Computed values

Within r²SCAN with HSE06 band edges, fluorine in an interstitial position in 4H-SiC in P63mc, hexagonal is found to have a trap level Et − Ev (+/−) of 1.00 eV and a trap depth Ec − Et (+/−) of 2.15 eV. A phosphorus-site vacancy in CuAu-ordered Ga2AsP was studied in HSE06 (remark: further charges may be stable), where its trap level Et − Ev (3+/+) equals 0.15 eV, its trap depth Ec − Et (3+/+) equals 1.75 eV, its trap level Et − Ev (+/−) equals 1.03 eV, its trap depth Ec − Et (+/−) equals 0.87 eV, its trap level Et − Ev (−/3−) equals 1.82 eV and its trap depth Ec − Et (−/3−) equals 0.07 eV. A silicon-site vacancy paired with lithium in an interstitial position in α-quartz SiO2 in P3221, trigonal was studied in HSE06 (remark: the host may rearrange around v_Si–Li_i(+1); the host may rearrange around v_Si–Li_i(0)), where its trap level Et − Ev (+/0) equals 1.87 eV and its trap depth Ec − Et (+/0) equals 5.91 eV. An aluminum substitutional on titanium in tetragonal Hf3TiO8 in I-42m, tetragonal was studied in DD-RSH-CAM, where its trap level Et − Ev (3+/+) equals 1.59 eV, its trap depth Ec − Et (3+/+) equals 4.68 eV, its trap level Et − Ev (+/−) equals 1.72 eV and its trap depth Ec − Et (+/−) equals 4.56 eV. Within DD-RSH-CAM, interstitial O in CaAg2O4 in I41/a is found to have a trap level Et − Ev (+/0) of 1.16 eV and a trap depth Ec − Et (+/0) of 1.81 eV. Within PBE0, a gallium substitutional on tin paired with an antimony substitutional on tin in rutile SnO2 is found to have a trap level Et − Ev (2+/+) of 0.41 eV and a trap level Et − Ev (+/0) of 0.76 eV. Within r²SCAN with HSE06 band edges, an antimony-on-bismuth antisite defect in rhombohedral Ba2BiSbO6 is found to have a trap level Et − Ev (2+/0) of 1.57 eV, a trap depth Ec − Et (2+/0) of 1.30 eV, a trap level Et − Ev (0/2−) of 2.70 eV and a trap depth Ec − Et (0/2−) of 0.16 eV. Within HSE06, a copper-on-zinc antisite defect in triclinic CuZn3InS5 in P1, triclinic (site 1a at 0.99 0.4 0.79) (remark: further charges may be stable) is found to have a trap level Et − Ev (0/−) of 0.45 eV and a trap depth Ec − Et (0/−) of 1.73 eV.